[PET-OMat-S (machine-learned potential)] Co3Mo2Ni (P-6m2): min. optical phonon freq. at Γ (imag. as negative) = 72.44 cm⁻¹
[DFT-PBEsol] As2CaSn (I-42d): min. optical phonon freq. at Γ (imag. as negative) = 54.17 cm⁻¹
[DFT-PBEsol] AlInN4Sc2 (P3m1): min. optical phonon freq. at Γ (imag. as negative) = 84.73 cm⁻¹, mean clamped-ion dielectric constant = 6.431, long-wavelength index of refraction (isotropic average) = 2.536
[DFT-PBEsol] Al3BN2P2 (P-4m2): min. optical phonon freq. at Γ (imag. as negative) = 159.3 cm⁻¹
[DFT-r2SCAN] Co2RuSi2 (I4/mmm), -1% (001) biaxial strain: min. optical phonon freq. at Γ (imag. as negative) = -33.83 cm⁻¹
[DFT (LDA)] Cu6In2N (Fm-3m): min. optical phonon freq. at Γ (imag. as negative) = 56.93 cm⁻¹
[DFT-PBEsol] InLa (Cmcm): min. optical phonon freq. at Γ (imag. as negative) = 51.14 cm⁻¹
[DFT-PBEsol] CHf2Si (Pmn21): min. optical phonon freq. at Γ (imag. as negative) = 47.28 cm⁻¹